## bare Ge(001)-2×1 surface, neutral Pb atom on Ge's site, lateral cell area of 1.28 nm²
r2SCAN+rVV10 results
remark: this method missed its lab check; includes a rearrangement of the surface
segregation energy from the ninth atomic layer to the third atomic layer (under a dimer row) (negative if favourable): -0.26 eV
segregation energy from the ninth atomic layer to the fourth atomic layer (under a dimer row) (negative if favourable): -0.01 eV

## clean As-terminated Si(001)-(2×1), neutral In atom on Si's site, lateral cell area of 2.36 nm²
r2SCAN+rVV10 results
remark: this method missed its lab check; includes a rearrangement of the surface
segregation energy from the ninth atomic layer to the third atomic layer (under a dimer row) (negative if favourable): 0.28 eV